{"compound": "neptunium monophosphide", "space_group": "P-6m2", "method": "PBEsol+SOC", "magnetic moment per atom [μB per atom]": 1.75}